Simulation summary

| crystal | space group | system | theory | result |
|---|---|---|---|---|
| RbNbI5Cl | P1 | - | DFT (PBEsol) | mean atomic volume 37.8 Å^3/atom |
| C10H8Cl2CuI2N2 | P-1 | +1.5% [100] uniaxial strain, lateral dimensions fixed | optB88-vdW | magnetic moment 0.04 Bohr magnetons per atom |